{"formula": "Br-passivated 2×1 Si(100) surface with each dimer atom capped by a single Br", "case": "one impact of a neutral 25 eV Ar atom, perpendicular incidence, impact site 0.1 Å from the centre of the largest hollow among the top atoms, path missing Si (1.2 Å below the top) by 1.90 Å and Si (2.5 Å below the top) by 0.15 Å, slab temperature 0 K, depth origin at the host's highest atom, increasing downward", "xc": "r²SCAN molecular dynamics", "remark": "one trajectory, not a mean", "rise in potential energy 1.2 fs into the simulation [eV]": -0.04, "rise in potential energy 7.1 fs into the simulation [eV]": 0.01, "rise in potential energy 13 fs into the simulation [eV]": 0.35, "rise in potential energy 19 fs into the simulation [eV]": 1.27, "rise in potential energy 25.1 fs into the simulation [eV]": 2.33, "rise in potential energy 31.4 fs into the simulation [eV]": 2.32}
{"formula": "Si0.5Ge0.5(100)-(2×1) with the dangling bond of every dimer atom saturated by one H", "case": "S atom (bonded to Si and Ge of the surface) of adsorbed atomic S, surface concentration Γ = 0.82 nm⁻²", "xc": "PBEsol ΔSCF on r²SCAN+rVV10 geometries", "remark": "its lab check passed, but had no case like this; one random arrangement of the alloy; a bond of the surface opens", "BE(S 2p3/2) relative to E_vac of the surface prior to adsorption (single-line experimental calibration) [eV]": 166.36}
{"formula": "hafnium diboride", "sg": "P6/mmm", "case": "oxygen trapped by the boron vacancy, O with 1 neighboring B, incl. vacancy formation, μ_O from H2O with H2 released, μ_B from pure B", "xc": "PBEsol on rescaled r²SCAN geometries", "remark": "not checked against measurements", "dissolution energy neglecting zero-point vibrations [eV]": 4.50, "ZPE-corrected solution energy (ZPE from r2SCAN) [eV]": 4.29}
{"formula": "slab model of the orthorhombic Pca21 Hf0.5Zr0.5O2 (001) surface (free-standing, 3 cation layers)", "case": "P along c, Hf and Zr ordered on alternate planes, F⁻ adsorption on the positive side and F-for-O substitution on the negative side, 1 of each per 26 Å²", "xc": "one-shot HSE06 on r²SCAN+rVV10 orbitals and geometries", "remark": "not checked against measurements; the bare film is only metastable", "reaction energy per pair of surface charges added to the bare film, consuming HF and releasing H2O (negative = favorable) [eV]": -3.873, "ionization energy shift with respect to the bare film (referenced to the bulk band edge, average of both faces) [eV]": -0.01}
{"formula": "interstitial Si near the interface of HfO2/SiO2 on Si(001)", "case": "1.7 Å into the amorphous SiO2 from interface 2, the first interface of SiO2 with HfO2, bonded to 2 O at charge +2, bonded to 3 O + 1 Si at charge 0, Fermi level at the VBM of Si, against Si", "xc": "HISS", "remark": "one site in one model; includes a wider rearrangement of the stack; the defect moves or rebonds away from this site; not checked against measurements", "defect formation energy in charge state 0 [eV]": 2.89}
{"formula": "amorphous InGaZnO4 cooled from the melt at 270 K/ps", "case": "Zn atom (bonded to 4 O; 3.88 Å from the defect) at an O vacancy with one H 3.0 Å away (charge -1; as H on metal; the missing O was bonded to 1 In, 1 Ga and 1 Zn; the metals nearest to the vacant site are Zn at 1.6 Å, In at 2.0 Å, Ga at 2.5 Å, Zn at 3.1 Å and Zn at 3.5 Å)", "xc": "HSE06 on r²SCAN geometries", "remark": "such values missed their lab check; a learned potential made the glass; it may ionize in a larger cell; metals trap two of the electrons, and in HSE06 such forms are almost never as stable as charge +1; includes a lasting rearrangement of the glass; the sign means little, as η is near 1", "nuclear quadrupole coupling constant C_Q of ⁶⁷Zn [MHz]": 30.1}
{"formula": "amorphous-phase ZrO2", "case": "reaction Zr-O + CH3OH → Zr-OCH3 + H-O of one molecule with one Zr-O bond, at one 2.18 Å Zr–O bond chosen for a low-energy product, with the attacked Zr bonded to 6 O and the leaving O bonded to 4 Zr at 100°, 103° and 106° to the bond", "xc": "r²SCAN+rVV10", "remark": "a learned potential made the glass; other bonds change too", "zero-point contribution to the precursor-state energy (referenced to the gas-phase molecule and pristine glass) [eV]": 0.11}
{"formula": "beta-gallium oxide", "sg": "C2/m", "case": "nitrogen–hydrogen complex (N(O)–H(i)), at the O site with 3 Ga neighbors (average distance 1.87 Å), spin moment 1 μB in the +1 charge state and 0 μB in the 0 charge state, with the 0 charge state in a metastable structure", "xc": "DFT (r2SCAN)", "remark": "one charge is never the lowest (negative U); the host also self-traps holes; such energies were too low in their lab check", "vertical luminescence energy for valence-band hole capture, initial defect charge 0 [eV]": 0.80, "Franck-Condon photoionization energy for hole release from charge +1 [eV]": 2.85}
{"formula": "molybdenum phosphide", "sg": "P-6m2", "case": "vacancy-mediated migration of iron, Mo sublattice, paired with V_Mo, rich limits at the elemental references or the onset of spontaneous vacancy formation, other compounds not considered", "xc": "optB86b-vdW on r²SCAN geometries", "remark": "the same calculation in r2SCAN missed its lab check; diffusion in real samples may be far faster", "activation energy for diffusion including vacancy formation in the molybdenum-rich limit [eV]": 5.95, "activation energy for diffusion including vacancy formation in the phosphorus-rich limit [eV]": 4.58}
{"formula": "wurtzite aluminum nitride", "sg": "P6_3mc", "case": "titanium–hydrogen complex (Ti(Al)–H(i)), charge -2, spin 1, about Cs symmetry, nucleus: Ti with 1 H at 1.76 Å and 4 N at 2.11 to 2.19 Å, part of the defect and with the most spin", "xc": "r²SCAN on HSE06 geometries", "remark": "transition-metal guests' couplings missed their lab check; much of the isotropic part may be the PAW potential's error; the orbital term is left out, and may be large; in a test radical the isotropic part was over 25% off the all-electron value", "isotropic HFCC of titanium-47 [MHz]": 12.9}
{"formula": "reaction TiCpCl3* → Ti(cyclo[CCHCHCHCH])Cl3* + H* on Si-terminated C54-TiSi2(111) precovered with 17.6 Ti per nm²", "case": "slab cell with a surface area of 1.36 nm²", "xc": "harmonic transition-state theory on r²SCAN+rVV10//rev-vdW-DF2", "remark": "the same calculation in rev-vdW-DF2 missed its lab check on clean surfaces' barriers; the program warned about an electronic state; an adsorbed state may be short-lived; it may split as it lands; only an estimate, as no saddle converged; may be too fast, as any rise to the separated fragments isn't counted; further bonds break past the saddle", "decadic logarithm of the forward rate coefficient in s⁻¹ at 200 °C": 9.8, "decadic logarithm of the forward rate coefficient in s⁻¹ at 300 °C": 10.4, "decadic logarithm of the forward rate coefficient in s⁻¹ at 400 °C": 10.9}
{"formula": "amorphous indium-gallium oxide (1:2 In:Ga)", "case": "In atom (bonded to 4 O and 1 H; to 5 O without the defect; 1.96 Å from the defect) at an O vacancy holding one H (charge +1; as H on metal; the missing O was bonded to 1 In and 2 Ga; nearest metals Ga at 1.9 Å, In at 2.2 Å, Ga at 2.3 Å, Ga at 3.1 Å and Ga at 3.7 Å)", "xc": "LAK on r²SCAN geometries", "remark": "such values missed their lab check, which had only other elements; a learned potential made the glass", "¹¹⁵In C_Q [MHz]": 331}
{"formula": "copper", "sg": "Fm-3m", "case": "freestanding 1.07 nm (100) film, slab of 6 atomic layers, ordered Cl adlayer (7.8 atoms/nm²) on the top surface", "xc": "DFT (r2SCAN)", "remark": "not checked against measurements", "adsorption energy per Cl atom relative to ½ Cl2 (negative = bound, no ZPE) [eV]": -2.23}
{"formula": "the reaction Ir(cyclo[C(CHCH3)CHCHCHCH])* → Ir* + cyclo[C(CHCH3)CHCHCHCH]* on Ir(111) precovered with 3.9 N per nm²", "case": "1.03 nm² cell", "xc": "optB88-vdW//rev-vdW-DF2", "remark": "the same calculation in rev-vdW-DF2 missed its lab check on clean surfaces' barriers; DFT didn't follow the whole path", "intrinsic activation energy of the surface step, from the adsorbed reactant [eV]": 2.35, "activation energy of the reverse reaction from the separately adsorbed products [eV]": 1.96, "change in apparent activation energy relative to the clean surface, both measured from the gas phase [eV]": 1.66}
{"formula": "wurtzite zinc oxide", "sg": "P6_3mc", "case": "phosphorus at an interstitial site", "xc": "r²SCAN with HSE06 band edges", "remark": "a lower state may be missing; an unsure finite-size correction; the host's gap may be too narrow; the guest may have taken a host atom's site", "transition level (4+/+) above E_v [eV]": 2.06, "transition level (4+/+) below E_c [eV]": 0.48}
{"formula": "gaseous HNSi", "case": "name: iminosilylene", "xc": "binary-encounter-Bethe (BEB) theory on G0W0 levels//ωB97X-D3(BJ)", "remark": "not checked against measurements", "electron kinetic energy at the ionisation cross-section peak (E_peak) [eV]": 64}
{"formula": "zinc-blende indium phosphide", "case": "migration of the Zr(In)–V(In) pair, path: the lowest for long-range travel, charge -2", "xc": "DFT (r2SCAN)", "remark": "this method missed its lab check", "migration barrier at a hydrostatic volumetric strain of -1.5% [eV]": 1.639, "migration barrier at a hydrostatic volumetric strain of +1.5% [eV]": 1.624, "diffusion barrier with -2% equibiaxial strain applied in the (001) plane (most favourable orientation) [eV]": 1.503, "diffusion barrier with +2% equibiaxial strain applied in the (001) plane (most favourable orientation) [eV]": 1.480, "lowest migration barrier over all orientations with uniaxial stress along [110] giving -1% strain [eV]": 1.583, "lowest migration barrier over all orientations with uniaxial stress along [110] giving +1% strain [eV]": 1.601}
{"formula": "polar orthorhombic (Pca21) Hf0.5Zr0.5O2 with La on 3.12% of the cation sites and H on 1.56% of the anion sites", "case": "stress-free, one quasi-random Zr16Hf15LaO63H cell", "xc": "r²SCAN+rVV10", "Q_Bader(La), mean [e]": 2.12, "Q_Bader(Hf), mean [e]": 2.73, "Q_Bader(Zr), mean [e]": 2.69, "Q_Bader(O), mean [e]": -1.36, "Q_Bader(H), mean [e]": -0.62}
{"formula": "AlH(CH3)2 adsorbate on the Al termination of Al3Ta(110) with an existing CH3 adlayer (8.6 CH3 nm⁻²)", "case": "slab cell with a surface area of 1.4 nm²", "xc": "r²SCAN+rVV10//rev-vdW-DF2", "remark": "the same calculation in rev-vdW-DF2 missed its lab check on clean surfaces; an adsorbed state may be short-lived; the layer has a lower arrangement that the search missed", "adsorption energy, with more negative values meaning stronger binding [eV]": -0.57}
{"formula": "reaction [VO(H2O)5]²⁺ + H3SiO4⁻ ⇌ [VO(H3SiO4)(H2O)4]⁺ + H2O in aqueous solution", "case": "ligand, in any protonation state: silicate", "xc": "ωB97M-V/SMD//B3LYP-D4 with no outer waters", "remark": "this method missed its lab check; the method's mean absolute error on like measurements is 9.3 log units", "log10 of the stability constant at 25 °C": 17.3, "ΔG°_rxn(25 °C) [kJ mol⁻¹]": -99.0}
{"formula": "rhombohedral lanthanum aluminate", "sg": "R-3c", "case": "nitrogen–vacancy complex (N(O)–V(La)), charge state +2", "xc": "DFT (r2SCAN)", "remark": "such values missed their lab check", "O 1s initial-state CLS (binding-energy scale, perfect-crystal reference) of one atom at a distance of 4.2 Å from the defect centre [eV]": 0.60, "O 1s initial-state CLS (binding-energy scale, perfect-crystal reference) of one atom at a distance of 4.3 Å from the defect centre [eV]": 0.48, "O 1s initial-state CLS (binding-energy scale, perfect-crystal reference) of one atom at a distance of 4.5 Å from the defect centre [eV]": 0.55}
{"formula": "hexagonal germanium dioxide", "case": "magnesium on the germanium site, overall spin moment 4 μB when the defect charge is +2, 3 μB when it is +1, metastable arrangement when it is +1", "xc": "HSE06 + one-dimensional multiphonon theory", "remark": "it has rearranged away from the named sites; the same atoms are lower as another defect; the spin is unsure; a real capture probably passes through an excited state; the repulsion is overstated; such values missed their lab check badly, and real capture can be far faster", "hole capture cross-section σ_p at 300 K via direct multiphonon emission, defect charge q = +1 before capture [cm²]": 1.1e-23, "hole capture cross-section σ_p at 450 K via direct multiphonon emission, defect charge q = +1 before capture [cm²]": 1.7e-22, "C_p (300 K, direct multiphonon capture, defect charge q = +1 before capture) [cm³/s]": 4.1e-17, "activation energy of the hole capture cross section near 300 K for charge state +1 [eV]": 0.19}
{"formula": "oxygen vacancy (V_O) close to the interface between amorphous Y2O3 and amorphous SiO2", "case": "0.7 Å into the amorphous Y2O3 from interface 1, total charge 0, reaction: the O vacancy + H2 → 2 H on its cations", "xc": "RPBE", "remark": "one path at one site in one model; the H2 is bound to the site; the start is hardly a minimum; not checked against measurements", "energy of the reaction-path starting point relative to the neutral site and H2 at infinite separation [eV]": 1.15}
{"formula": "reaction Ru(chd)(CO)3* → Ru(chd)(CO)2* + CO* on Ru(10-15) precovered with 1.2 chd per nm²", "case": "1.69 nm² cell, chd: 1,3-cyclohexadiene", "xc": "rev-vdW-DF2", "remark": "this method missed its lab check on clean surfaces' barriers; an adsorbed state may be short-lived", "intrinsic activation energy of the surface step, from the adsorbed reactant [eV]": 0.08}
{"formula": "gas-phase dissociative ionization e⁻ + GaMe3(py) → GaMe2(py)⁺ + CH3 + 2 e⁻", "case": "py: pyridine", "xc": "B2GP-PLYP-D3(BJ)//ωB97X-D3(BJ)", "remark": "not checked against measurements", "thermochemical onset at 0 K [eV]": 7.73}
{"formula": "HfO2", "sg": "Pca21", "case": "W on Hf's site, charge -3, spin 1/2, about C1 symmetry", "xc": "hybrid DFT (HSE06)", "remark": "the electron may be partly the host's own", "total spin population on the Hf atoms [electrons]": -0.02, "total spin population on the O atoms [electrons]": 0.18, "total spin population on the W atoms [electrons]": 0.85}
{"formula": "pristine GaP(110) surface", "case": "etch step (*P)2(*PH)GaF → the surface without it + GaF(g) (GaF leaving; once the site has reacted with 1 HF), 1.25 nm² slab cell", "xc": "r²SCAN+rVV10", "remark": "not checked against measurements; it's only for a move to another site", "surface reaction energy before product desorption [eV]": 1.98}
{"formula": "amorphous gallium-zinc oxide (1:1 Ga:Zn)", "case": "O atom (bonded to 3 Ga and 1 Zn; to 3 Ga without the defect; 3.06 Å from the defect) at an O vacancy holding two H (charge 0; as two H on metals; the missing O was bonded to 2 Ga and 1 Zn; nearest metals Ga at 1.8 Å, Ga at 1.9 Å, Zn at 2.4 Å, Zn at 2.6 Å and Ga at 3.4 Å)", "xc": "LAK on r²SCAN geometries", "remark": "such values missed their lab check; a learned potential made the glass; includes a lasting rearrangement of the glass; the sign means little, as η is near 1", "¹⁷O quadrupolar coupling constant C_Q [MHz]": 2.06}
{"formula": "4H-silicon carbide", "case": "beryllium–magnesium complex (Be(Si)–Mg(Si)), energetically preferred configuration in each charge state", "xc": "DD-r²SCAN", "remark": "not checked against measurements", "lowest principal value of the force dipole tensor at defect charge q = 0 (positive when it dilates the crystal) [eV]": 3.4, "intermediate eigenvalue of the elastic dipole tensor in charge state 0 (positive for lattice expansion) [eV]": 11.7, "elastic dipole tensor, max. principal value (q = 0, > 0 for expansion) [eV]": 13.0}
{"formula": "trimolybdenum silicide", "sg": "Pm-3n", "case": "tantalum at an interstitial site", "xc": "RPBE on r²SCAN geometries", "remark": "not checked against measurements; it pushes an atom of Mo off its site", "solution energy of Ta relative to bulk Ta [eV]": 6.65}
{"formula": "bare CoSi2(111), ending in a Si-Co-Si trilayer", "case": "C atom (in C4CoO4; bonded to O and Co; C-O 1.14 Å, C-Co 1.78 Å; one of 4 alike) of reacted Co2(CO)8 (split into 2 × C4CoO4 (on Co and Si)), coverage 0.91 per nm²", "xc": "PBEsol ΔSCF on r²SCAN+rVV10 geometries", "remark": "not checked against measurements; other products may be lower", "core-level C 1s binding-energy shift (relative to C bonded to O and Co in gaseous Co2(CO)8, a mean over 6 such atoms, after adding the adsorbate-free surface's work function) [eV]": -1.93}
{"formula": "V_Ge center in the near-interface region of SiO2-on-Si0.75Ge0.25(110) with Si0.75Ge0.25 strained in plane to Si", "case": "distance from interface 1 into Si0.75Ge0.25 = 2.8 Å, 4 bonds to Si", "xc": "hybrid DFT (HSE06)", "remark": "one site in one model; this method missed its lab check", "isotropic 29Si hyperfine parameter at the most spin-polarized atom in charge state -1 [MHz]": -338.6}